First-principles data

At the r2SCAN+D3(BJ) level, Al₂SeS in P3m1 (+3% (0001) biaxial strain) (remark: doubtful) shows a strain energy of 16.65 meV/atom. At the Stillinger-Weber (force field) level, zinc-blende CdS in F-43m (-1% uniaxial strain along [111]) shows a strain energy of 0.869 meV/atom and a uniaxial stress (tension positive) of -1.121 GPa. According to PBEsol, MoTiN₂ in Pmm2 (+1% (100) biaxial strain) has a strain energy of 4.303 meV/atom and a half-trace of the in-plane stress tensor (compression negative) of 7.315 GPa. According to PBEsol, Ga3AsP2O12 in C2 (-0.8% biaxial strain in the (100) plane) has a strain energy of 0.410 meV/atom and a half-trace of the in-plane stress tensor (compression negative) of -0.591 GPa. At the PET-OMAD-S (machine-learned potential) level, AgIrRu₂ in Pmm2 (+1% (001) biaxial strain, out-of-plane dimension fixed) shows a strain energy of 5.250 meV/atom and a half-trace of the in-plane stress tensor (compression negative) of 5.745 GPa. At the Stillinger-Weber (force field) level, a sheet of W3MoS8 (+1% uniaxial strain in its plane, at right angles to a shortest lattice vector) shows a strain energy of 1.014 meV/atom and a uniaxial membrane stress (negative in compression) of 1.148 N/m. At the PBEsol level, Rb2NiF6 in Fm-3m (+3% biaxial strain in the (001) plane) shows a strain energy of 2.028 meV/atom and a half-trace of the in-plane stress tensor (compression negative) of 0.943 GPa. At the SevenNet-l3i5 (machine-learned potential) level, WZrHf₂C₄ in C2/m (-1.5% (100) biaxial strain, out-of-plane dimension fixed) shows a strain energy of 10.55 meV/atom and a half-trace of the in-plane stress tensor (compression negative) of -9.555 GPa.